First-principles data

Ca4SrTe5 [R-3m, No. 166]
functional: r²SCAN
hole mass (harmonic mean over directions): 0.357 m_e

CrPt4NiP [P4/mmm]
functional: PET-OMat-S (machine-learned potential)
formation energy: -0.3 eV/atom

NaCu2VS4 [P-42m], +2.4% uniaxial strain along [110], other dimensions held
functional: GGA-PBEsol
calculated smallest direct gap: 1.171 eV

TlHF2 [P63/mmc, No. 194]
functional: GGA-PBEsol
mean electron effective mass: 0.59 m_e

HfFeIr2 [P4/mmm, No. 123]
functional: r²SCAN
remark: doubtful: it relaxed to a cell whose proportions differ from the given one's by over 8%
density of states within about 0.2 eV of the Fermi level: 0.556 states/eV per atom
mean Fermi velocity: 4.111 10⁵ m/s
spin polarisation near the Fermi level: -71.15 %
shear modulus (Hill average): 90.42 GPa
Young's modulus (Hill average): 240.8 GPa
elastic constant C11: 319.8 GPa

BaNiSn2 [Cmcm, No. 63]
functional: r²SCAN
volume: 26 Å³/atom

indium monobismuthide [C2/m, No. 12]
functional: r²SCAN
remark: doubtful
energy relative to the P2/m order with 50% unlike pairs: -36.52 meV/atom

dimolybdenum boride [P-31m, No. 162], on the lattice of Mo2C
functional: r²SCAN
mean distance to the nearest neighbour: 2.120 Å
mean distance from the B site to its 6 nearest neighbours: 2.120 Å

Cr3Ni [Pm-3n, No. 223], +1% biaxial strain in the (001) plane
functional: DFT-LDA
density of states within about 0.2 eV of the Fermi level: 1.407 states/eV per atom
energy relative to the unstrained cell: 4.190 meV/atom
mean in-plane stress, positive in tension: 5.957 GPa

CdZnS2 [Pna21, No. 33]
functional: r2SCAN+rVV10
calculated smallest direct gap: 1.988 eV

Pt2PSb2Cl [P21], on the lattice of Pd2PSb2Cl
functional: r²SCAN
density of states within about 0.4 eV of the Fermi level: 0.209 states/eV per atom

Y3MoO6 [R-3, No. 148], +3% biaxial strain in the (10-10) plane
functional: HSE
remark: doubtful: a missing or small moment may come from starting with too little spin, or none
calculated smallest direct gap: 1.399 eV

GaAl4N5 [I4/m], -3% uniaxial strain along [100]
functional: PET-MAD-S 1.6 (machine-learned potential)
energy relative to the unstrained cell: 9.039 meV/atom
uniaxial stress, positive in tension: -11.89 GPa

Ba3Ga3Si2SbO14 [P321]
functional: MACE-MPA-0+D3(BJ) (machine-learned potential)
formation energy: -2.7 eV/atom

3R-niobium(IV) sulfide, at 4 GPa
functional: MN15-L
density of states within about 0.2 eV of the Fermi level: 0.897 states/eV per atom
mean Fermi velocity: 2.379 10⁵ m/s

Fe6InSb [P4/mmm]
functional: PET-OMat-S (machine-learned potential)
volume: 14 Å³/atom

Pd12In2AlGa [I4/mmm, No. 139]
functional: SevenNet-l3i5 (machine-learned potential)
volume: 16 Å³/atom

PuPt2 [Fd-3m, No. 227]
functional: MACE-MPA-0 (machine-learned potential)
bulk modulus: 158 GPa

UNi2P2 [I4/mmm, No. 139], +0.75% uniaxial strain along [110]
functional: PBEsol+SOC
density of states within about 0.2 eV of the Fermi level: 1.341 states/eV per atom
largest spin moment on one atom: 1.202 μB
largest orbital moment on one atom, in size: 1.420 μB

PdPtSe2O6 [P-1, No. 2], -3% uniaxial strain along [001], other dimensions held
functional: r2SCAN+rVV10
mean electron effective mass: 1.41 m_e

C8H16N2O8S2 [P-1, No. 2], at 3 GPa
functional: DD-r2SCANH
calculated band gap: 6.3 eV

zinc-blende SiGe, -1% uniaxial strain along [001]
functional: GGA-PBEsol
mean electron effective mass: 0.27 m_e

Hf2TiVO8 [Pmm2, No. 25], +0.8% uniaxial strain along [010]
functional: r²SCAN
density of states within about 0.4 eV of the Fermi level: 0.130 states/eV per atom
spin polarisation near the Fermi level: 99.23 %
largest spin moment on one atom: 1.033 μB
energy relative to the unstrained cell: 0.651 meV/atom
uniaxial stress, positive in tension: 2.248 GPa

Pt7Ni5 [Pmm2, No. 25], -1% biaxial strain in the (010) plane
functional: MEAM (force field)
energy relative to the unstrained cell: 2.290 meV/atom
mean in-plane stress, positive in tension: -2.772 GPa